Q: What does RPBE//rev-vdW-DF2 give for the reaction CH3CH(CH3)OH* → CH3C(CH3)OH* + H* on Mo(110) precovered with 2.9 (CH3)3CN per nm² (1.75 nm² cell) (remark: the clean surface's cell may differ in width)?
A: The ΔΔE_TS (covered − clean, each vs. gas phase) is 1.79 eV.

Q: What does HSE06 ΔSCF on r2SCAN geometries give for an O atom (neighbours Ga at 1.84 Å (which has 4 O), Ga at 1.86 Å (4 O), Ga at 1.99 Å (4 O); H at 2.28 Å; 2.28 Å from the defect) at an O vacancy holding one H (charge +1; as H on metal; the missing O was bonded to 3 Ga; nearest metals Ga at 1.7 Å, Ga at 1.9 Å, Ga at 2.2 Å, In at 3.2 Å and Ga at 3.7 Å) in a-InGaO (In:Ga = 1:2) (remark: not checked against measurements; a learned potential made the glass; includes a lasting rearrangement of the glass; without the cell's charged background, about 0.2 eV higher per unit of positive charge)?
A: The O 1s binding energy relative to the average for oxygen in the defect-free film is 0.57 eV.

Q: What does DFT (r2SCAN) give for the Pt_Nb defect in trigonal LiNbO₃?
A: The Bader charge on Pt for defect charge state q = -1 is 1.72 e and the Bader charge on Pt for defect charge state q = -2 is 1.47 e.

Q: What does DFT (r2SCAN) give for Ga on In's site next to Si on In's site in bixbyite In2O3 (space group Ia-3) (charge +1, on the In site with 6 O at 2.13 to 2.23 Å)?
A: The In Bader charge (mean of 2 atoms, 4.2 Å from defect centre) is 1.92 e, the q_Bader(O) for one atom 4.3 Å from the defect center is -1.27 e, the q_Bader(In) for one atom 4.5 Å from the defect center is 1.94 e, the q_Bader(In) for one atom 5.2 Å from the defect center is 1.95 e and the q_Bader(O) for one atom 5.3 Å from the defect center is -1.27 e.

Task: estimate the ωB97M-V//ωB97X-D3(BJ) (ωB97X-V for some structures) result for the product complex of the gas-phase ligand exchange Mo(N(CH3)2)4 + Al(CH3)3 → Mo(N(CH3)2)3(CH3) + Al(N(CH3)2)(CH3)2 (singlet state) (remark: not checked against measurements; spin-contaminated).
Answer: enthalpy relative to the separated reactants at 298 K -108.5 kJ/mol

Q: What does RPBE at r2SCAN's lattice give for the C_Al–La_Al complex in α-Al₂O₃ (charge -1, C1 symmetry, local vibrational mode: the highest of 2) (remark: its lab check passed, but had no case like this)?
A: The vibrational frequency in the harmonic approximation is 1082 1/cm.

Task: estimate the transition-state theory on RPBE with r2SCAN+rVV10's prefactor result for a single gold adatom at the B-type step edge, with its triangular microfacet, on zinc (0001) (remark: the same calculation in r2SCAN+rVV10 missed its lab check on barriers; the adatom is metastable, as it's lower once it enters or rearranges the surface; only a scale, as the barrier is under 3 kT).
Answer: interlayer mass-transport rate per path, hopping mechanism, downward, at 25 °C 1.7e+11 s⁻¹, interlayer mass-transport rate per path, hopping mechanism, downward, at 100 °C 2.5e+11 s⁻¹, interlayer mass-transport rate per path, hopping mechanism, downward, at 250 °C 4.1e+11 s⁻¹ and interlayer mass-transport rate per path, hopping mechanism, downward, at 400 °C 5.3e+11 s⁻¹

Q: What does DD-r2SCAN give for Ni on Zr's site in monoclinic ZrO2 (space group P21/c) (net spin 2 μB at charge -2 and 1 μB at charge -3)?
A: The mass-weighted atomic displacement between the relaxed -2 and -3 charge states is 7.64 amu^½ Å and the largest atom displacement on changing charge state, -2/-3 is 0.92 Å.

Q: What does rev-vdW-DF2 give for the reaction CHCCHCC* → CHCCHC* + C* on Ir(100) (remark: not checked against measurements)?
A: The ΔEr (each adsorbed species calculated separately) is -0.63 eV.

Task: estimate the DFT (r2SCAN) result for dissolved Fe in RhAl (space group Pm-3m) (rich limits set by the pure elements or spontaneous vacancies, ignoring other compounds) (remark: this method missed its lab check; this route is in doubt).
Answer: Q (V_Rh mechanism, equilibrium, Rh-rich, from the most stable site) 7.25 eV and equilibrium activation energy for diffusion by the Rh vacancy mechanism, relative to its most stable site (Al-rich limit) 3.51 eV

Q: What does r2SCAN+rVV10 give for cubic zinc-blende Al₀.₇₅Sc₀.₂₅N with 8.33% of the cations substituted by Mg and 8.33% by Zr (zero stress, one Al₂₈Sc₁₂Zr₄Mg₄N₄₈ special quasirandom structure (SQS))?
A: The CN_eff(Zr) is 3.9, the mean Zr bond length is 2.059 Å, the CN_eff(N) is 3.8 and the mean N bond length is 1.964 Å.

Task: estimate the r2SCAN+rVV10 result for the reaction N-GaMe2* + NH3 + NH3 → N-GaMe(NH2)* + CH4 + NH3 (co-reactant's ligand exchange; following N-H* + GaMe3 → N-GaMe2* + CH4; the grafted Ga is bonded to one N and one NH2 of the surface) on (101̄0)-oriented GaN functionalized with a single NH₂ at every surface Ga site and a single H at every surface N site (0.99 nm² supercell).
Answer: slab HOMO energy vs. vacuum after reaction (any gas-phase product removed) -5.04 eV, lowest unoccupied eigenvalue of the final-state slab (E_vac = 0, any gas-phase product removed) -2.54 eV and Δμz per cell (z outward, surface after the step minus surface before, any gaseous product removed) 0.07 e Å